DFT results

HfScTa4 (space group F-43m) / PET-OMat-S (machine-learned potential) / stiffness matrix element C11 90.12 GPa / stiffness matrix element C12 135.0 GPa / stiffness matrix element C44 15.04 GPa
Cs2SeF2Br2Cl2 (space group Fmmm) / HSE06 / calculated band gap 2.92 eV
RbKPdBr2Cl2 (space group P2/m) / PBEsol / GH 7.24 GPa / VRH-averaged elastic modulus E 18.19 GPa / ω_max(Γ) of the simulation cell 330.9 cm⁻¹ / mixing enthalpy with respect to Pmmm RbKPdBr4 and Pmmm RbKPdCl4 0.561 meV atom⁻¹ / VRH Poisson's ratio 0.256 / longitudinal acoustic velocity (polycrystalline average) 2.542 km/s
calcium aluminum carbide CaAl2C2 (space group P-3m1) / MACE-MPA-0 (machine-learned potential) / E_f -0.27 eV/atom
LuBrI2 (space group P2_1/m), +1.5% biaxial strain in the (010) plane / rVV10 / mean atomic volume 37.3 Å^3/atom
titanium iron cobalt silicide TiFeCoSi (space group F-43m), +0.75% biaxial strain in the (001) plane / LAK / mean atomic volume 11.9 Å^3/atom
aluminum rhodium fluoride AlRhF6 (space group R-3) / r2SCAN+D3(BJ)-ATM / static k value 5.0
Ti2TaAu (space group Ama2) / vdW-DF-cx (remark: doubtful: the average over energy may be far from the value at the Fermi level itself, and can even change the other way) / average DOS within approximately ±0.2 eV of the Fermi level 0.709 states/eV per atom
rubidium chromium sulfide RbCrS2 (space group R3m) / LDA / E_f -1.14 eV/atom
TaSi3C4 (space group R3m) / r2SCAN / mean atomic volume 11.3 Å^3/atom
indium gallium aluminum arsenide In2Ga3AlAs6 (space group P3m1) / r2SCAN / ρ 5.143 g/cm³ / avg. NN distance rNN 2.485 Å / lattice parameter along the a axis 4.097 Å / unit-cell edge length c 20.33 Å / mean bond length between the As site and its 4 nearest neighbours 2.521 Å
CaWO4 (space group I41/a), -1.5% uniaxial strain along [001] / PBEsol / calculated band gap 4.09 eV
InAlSb2 (space group R3m), -0.75% biaxial strain in the (0001) plane / r2SCAN / calculated band gap 0.88 eV
barium thallium niobium oxide Ba2TlNbO6 (space group Fm-3m) / HSE06 / mean atomic volume 14.8 Å^3/atom
stannite Cu2HgGeS4 (space group I-42m), +3.38% shear strain between [001] and [110] / AM05 / strain energy 2.673 meV atom⁻¹ / τ_shear 1.251 GPa
yttrium lutetium oxide YLuO3 (space group Pnma) / PBEsol / lowest q = 0 optical phonon frequency ν_opt (minus sign if imaginary) -53.43 cm⁻¹ / average high-frequency dielectric constant 4.528 / orientationally averaged refractive index in the long-wavelength limit 2.128